Task: estimate the HSE06 hybrid DFT result for a defect pair of O-site Cl and Zn-site Li in wurtzite ZnO (P63mc) (remark: Li_Zn probably holds its hole too weakly here).
Answer: association energy for E_F at midgap (positive = bound) 0.91 eV and association energy for E_F at the CBM (positive = bound) 0.91 eV

Task: estimate the r²SCAN+rVV10 with HSE06 band edges result for W-site Ni in ordered W0.5Mo0.5Se2 (Cmm2) (remark: further charges may be stable).
Answer: luminescence band width at 300 K for capture of an electron by the defect with charge 0 0.24 eV

Task: estimate the r2SCAN meta-GGA result for an IrPdB(210) slab (Fdd2) (Ir2B2-terminated, with Pd beneath).
Answer: surface energy per unit area 2.2 J/m2

Q: What does r2SCAN meta-GGA give for an YPS(100) slab (Pnma) (P-terminated, with YS beneath)?
A: The WF is 3.7 eV.

Task: estimate the r2SCAN meta-GGA result for an α-NaFeO2-type SrHfN2(10-11) slab (R-3m) (terminated by half a plane of Sr, with N beneath) (remark: The ionisation energy lies outside the usual range, so it may be wrong).
Answer: calculated E_g,surf 0.63 eV

Task: estimate the r²SCAN with HSE06 band edges result for a Ta-on-Zn antisite defect in ZnTaO3F (P-1) (growth conditions most conducive to defect formation) (remark: further charges may be stable).
Answer: formation energy in the +3 charge state with the Fermi level at the valence band maximum -9.73 eV, formation energy in the +2 charge state with the Fermi level at the valence band maximum -5.49 eV, formation energy in the +1 charge state with the Fermi level at the valence band maximum -1.29 eV, formation energy in the 0 charge state with the Fermi level at the valence band maximum 3.23 eV and formation energy in the -1 charge state with the Fermi level at the valence band maximum 8.23 eV

Task: estimate the r²SCAN+rVV10 result for Mg2ScI6 (C2/m).
Answer: nearest atom-pair distance across the interlayer gap 4.19 angstrom

Q: What does r2SCAN meta-GGA give for a LaIrGe(101) slab (I41md) (La-terminated, with Ir beneath and, on the other side, La-terminated, with Ge beneath)?
A: The surface energy averaged over both terminations is 1.21 J/m2 and the mean direction-averaged surface stress (tensile positive) is 0.8 N/m.